DFT results

## monoclinic CoCuLi<sub>2</sub>F<sub>6</sub> (No. 14)
r2SCAN+U results
number of electrons in occupied 3d states per Cu atom: 9.1
VBM-referenced center of mass of the occupied Cu 3d partial DOS: -1.95 eV
number of electrons in occupied 3d states per Co atom: 7.1
VBM-referenced center of mass of the occupied Co 3d partial DOS: -2.25 eV
number of electrons in occupied 2p states per F atom: 5.8
VBM-referenced center of mass of the occupied F 2p partial DOS: -4.09 eV

## monoclinic Fe<sub>2</sub>NiSe<sub>4</sub> (No. 12)
r²SCAN results
number of electrons in occupied 3d states per Ni atom: 8.6
occupied Ni 3d band center relative to the Fermi level: -2.51 eV
number of electrons in occupied 3d states per Fe atom: 6.5
occupied Fe 3d band center relative to the Fermi level: -3.08 eV
number of electrons in occupied 4p states per Se atom: 4.5
occupied Se 4p band center relative to the Fermi level: -3.65 eV

## monoclinic ordered Hf<sub>0.5</sub>Zr<sub>0.5</sub>S<sub>3</sub> (No. 6)
r2SCAN+rVV10 results
number of electrons in occupied 5d states per Hf atom: 2.7
number of electrons in occupied 4d states per Zr atom: 2.7
number of electrons in occupied 3p states per S atom: 4.4
VBM-referenced center of mass of the occupied S 3p partial DOS: -2.83 eV

## tetragonal Al<sub>4</sub>CuNi<sub>5</sub> (No. 123)
r²SCAN results
number of electrons in occupied 3d states per Ni atom: 9.0
occupied Ni 3d band center relative to the Fermi level: -2.25 eV
number of electrons in occupied 3d states per Cu atom: 9.7
occupied Cu 3d band center relative to the Fermi level: -2.96 eV
number of electrons in occupied 3p states per Al atom: 2.4
occupied Al 3p band center relative to the Fermi level: -4.55 eV

## orthorhombic Bi<sub>3</sub>O<sub>2</sub>F<sub>5</sub> (No. 62)
r²SCAN results
number of electrons in occupied 2p states per F atom: 5.6
VBM-referenced center of mass of the occupied F 2p partial DOS: -3.10 eV

## tetragonal Al<sub>2</sub>Ga<sub>8</sub>Zn (No. 123)
r²SCAN results
number of electrons in occupied 3d states per Zn atom: 9.9
occupied Zn 3d band center relative to the Fermi level: -8.10 eV
number of electrons in occupied 4s states per Ga atom: 1.2
occupied Ga 4s band center relative to the Fermi level: -5.50 eV
number of electrons in occupied 4p states per Ga atom: 2.0
occupied Ga 4p band center relative to the Fermi level: -4.27 eV

## orthorhombic Zn<sub>2</sub>Ir<sub>2</sub>V (No. 65)
r²SCAN results
number of electrons in occupied 3d states per V atom: 3.8
occupied V 3d band center relative to the Fermi level: -2.61 eV
number of electrons in occupied 5d states per Ir atom: 8.1
occupied Ir 5d band center relative to the Fermi level: -3.20 eV
number of electrons in occupied 3d states per Zn atom: 10
occupied Zn 3d band center relative to the Fermi level: -7.31 eV

## tetragonal Sn<sub>3</sub>In (No. 139)
r²SCAN results
number of electrons in occupied 5p states per Sn atom: 2.3
occupied Sn 5p band center relative to the Fermi level: -3.24 eV

## Cr3GeN (P-421m)
r²SCAN results
number of electrons in occupied 3d states per Cr atom: 4.9
occupied Cr 3d band center relative to the Fermi level: -2.44 eV
number of electrons in occupied 4s states per Ge atom: 1.4
occupied Ge 4s band center relative to the Fermi level: -9.54 eV
number of electrons in occupied 4p states per Ge atom: 3.1
occupied Ge 4p band center relative to the Fermi level: -3.63 eV

## triclinic C<sub>28</sub>H<sub>24</sub>CoN<sub>4</sub>O<sub>10</sub> (No. 2)
r2SCAN+rVV10 results
number of electrons in occupied 2p states per N atom: 2.1
VBM-referenced center of mass of the occupied N 2p partial DOS: -7.74 eV
number of electrons in occupied 1s states per H atom: 0.6
VBM-referenced center of mass of the occupied H 1s partial DOS: -7.41 eV
number of electrons in occupied 3d states per Co atom: 7.2
VBM-referenced center of mass of the occupied Co 3d partial DOS: -1.75 eV

## trigonal ordered Hg<sub>0.2</sub>Cd<sub>0.8</sub>Se (No. 156)
r2SCAN+rVV10 results
number of electrons in occupied 5d states per Hg atom: 10
VBM-referenced center of mass of the occupied Hg 5d partial DOS: -6.43 eV
number of electrons in occupied 4d states per Cd atom: 10
VBM-referenced center of mass of the occupied Cd 4d partial DOS: -8.12 eV
number of electrons in occupied 4p states per Se atom: 5.1
VBM-referenced center of mass of the occupied Se 4p partial DOS: -2.25 eV

## BaPt2GaGe (I4mm)
r²SCAN results
number of electrons in occupied 4p states per Ga atom: 2.3
occupied Ga 4p band center relative to the Fermi level: -3.23 eV
number of electrons in occupied 4s states per Ge atom: 1.6
occupied Ge 4s band center relative to the Fermi level: -8.89 eV
number of electrons in occupied 4p states per Ge atom: 3.0
occupied Ge 4p band center relative to the Fermi level: -3.49 eV

## CaFe3Al9 (C2/m)
r²SCAN results
number of electrons in occupied 3d states per Fe atom: 7.0
occupied Fe 3d band center relative to the Fermi level: -2.20 eV
number of electrons in occupied 3p states per Al atom: 2.3
occupied Al 3p band center relative to the Fermi level: -3.84 eV

## monoclinic Ag<sub>6</sub>Te<sub>2</sub>Se (No. 15)
r2SCAN+rVV10 results
number of electrons in occupied 4p states per Se atom: 4.8
occupied Se 4p band center relative to the Fermi level: -3.15 eV

## rhombohedral In<sub>2</sub>Mg<sub>15</sub>La<sub>2</sub> (No. 166)
r²SCAN results
number of electrons in occupied 5d states per La atom: 3.0
occupied La 5d band center relative to the Fermi level: -1.41 eV
number of electrons in occupied 4f states per La atom: 0.1
occupied La 4f band center relative to the Fermi level: -0.90 eV
number of electrons in occupied 5s states per In atom: 1.5
occupied In 5s band center relative to the Fermi level: -5.69 eV

## tetragonal ordered TiNiCuIn<sub>0.5</sub>Ga<sub>0.5</sub> (No. 115)
r²SCAN results
number of electrons in occupied 3d states per Ti atom: 3.0
occupied Ti 3d band center relative to the Fermi level: -2.07 eV
number of electrons in occupied 3d states per Ni atom: 8.9
occupied Ni 3d band center relative to the Fermi level: -2.04 eV
number of electrons in occupied 3d states per Cu atom: 9.7
occupied Cu 3d band center relative to the Fermi level: -3.61 eV